- Hg5Ca7O6Br12 (space group Pm): HSE06, on the structure from r²SCAN+rVV10, of the electrons alone, at long wavelengths index of refraction calculated with HSE06 1.896, HSE06-calculated refractive-index anisotropy Δn 0.147